First-principles data

compound; case; theory; remark; (+1/0) charge transition level above the VBM of 4H-SiC [eV]; +1/0 ionization level below the CBM of 4H-SiC [eV]; +1/0 trap level above the valence band edge of amorphous SiO₂ [eV]; separation between the amorphous SiO₂ conduction-band edge and the +1/0 trap level, EC − Et [eV]
interstitial H near the interface of nitrided SiO2 on the polar faces of 4H-SiC; 1.0 Å into the 4H-SiC from interface 1, the Si face, (0001), of 4H-SiC against nitrided SiO2, bonded to 1 C + 1 Si at charge +1, bonded to 2 Si at charge -1; hybrid DFT (HSE06); "one site in one model; a metastable level; this method missed its lab check"; 2.22; 0.91; 4.77; 2.70